Simulation summary

ωB97X-D3(BJ) predicts that gaseous Ru(CO)2(CNMe) (name: dicarbonyl(methyl isocyanide)ruthenium) has a zero-point energy of 1.754 eV.
ωB97X-D3(BJ) gives gaseous GeH(NH2)2⁺ (singlet, cation of: diamidohydridogermanium) a zero-point energy of 1.654 eV, a lowest vibrational frequency in the harmonic approximation of 222 cm⁻¹ and a highest harmonic vibrational frequency of 3700 cm⁻¹.
ωB97X-D3(BJ) predicts that gaseous SnMeI3⁻ (doublet, anion of: triiodo(methyl)tin) has a zero-point energy of 1.022 eV, a lowest vibrational frequency in the harmonic approximation of 15 cm⁻¹ and a highest harmonic vibrational frequency of 3171 cm⁻¹.
ωB97X-D3(BJ) gives gaseous Se(NH2)(NEtMe)⁻ (doublet, in loosely held pieces, anion of: amido(ethylmethylamido)selenium) (remark: the ion is at best metastable) a zero-point energy of 3.617 eV.
ωB97X-D3(BJ) gives gaseous BCl3(PH3)⁺ (doublet, in loosely held pieces, cation of: trichloro(phosphine)boron) (remark: DFT may falsely share the charge between the ion's pieces) a zero-point energy of 0.934 eV, a lowest vibrational frequency in the harmonic approximation of 36 cm⁻¹ and a highest harmonic vibrational frequency of 2585 cm⁻¹.
ωB97X-D3(BJ) gives gaseous IrH(PF3)4 (name: hydridotetrakis(trifluorophosphine)iridium) a zero-point energy of 1.416 eV.
ωB97X-D3(BJ) gives gaseous Se(OMe)2⁺ (doublet, cation of: dimethoxoselenium) a zero-point energy of 2.307 eV.
ωB97X-D3(BJ) gives gaseous GeMe3F⁺ (doublet, cation of: fluorotrimethylgermane) a zero-point energy of 2.988 eV.